formula & system & functional & remark & result \\
\hline
wurtzite GaN & $\mathrm{F_{i}}$-$\mathrm{Li_{Ga}}$ complex, N↑ − N↓ equivalent to 0 μB at q = -1 and 1 μB at q = -2 & DD-r2SCAN & a lower electronic state was found; such values missed their lab check & optical ionization energy (vertical) for electron detrapping from charge -2 3.62 eV; vertical emission energy for radiative hole capture at charge state -2 0.07 eV \\
bare Ru(0001) & C atom (bonded to N and 3 C; one of 2 alike) of intact adsorbed SiH2(NHtBu)2, coverage 0.63 per nm² & r2SCAN+rVV10 & at best metastable, as a reacted form is lower & bonded C–N distance 1.46 Å; lower end of the C–C bond-length range 1.53 Å; longest C–C bond length 1.54 Å; height above the topmost non-hydrogen atom of the adsorbate-free surface 4.0 Å \\
SiO$_2$ on (001)-oriented Si & O atom (bonded to 2 Si at 1.61 to 1.65 Å with an angle of 153°; 3.5 Å from the defect's centre; 0.4 Å into the amorphous SiO2 from the interface) at a Si dangling bond (backed by three Si) (charge 0; spin moment 1 μB; 0.8 Å into the Si from the interface) in a stack & PBEsol ΔSCF on HSE06 geometries & atoms' shifts narrowly missed their lab check; one small model of the interface & initial-state part of the defect-induced O 1s BE shift (same atom, with vs. without the defect) 0.01 eV; contribution of final-state screening to the oxygen 1s XPS shift compared with the same atom without the defect -0.02 eV \\
amorphous Ga$_2$O$_3$ (a-Ga$_2$O$_3$) & Ga atom (bonded to 5 O; 2.64 Å from the defect) (the lower in coupling of 2 such) at an O vacancy holding two H (charge +2; as one H on metal and a hydroxyl; the missing O was bonded to 3 Ga; nearest metals Ga at 1.7 Å, Ga at 2.1 Å, Ga at 2.9 Å, Ga at 3.3 Å and Ga at 3.4 Å) & HSE06 on r2SCAN geometries & such values missed their lab check; a learned potential made the glass & ⁷¹Ga quadrupolar coupling constant C_Q -24.7 MHz \\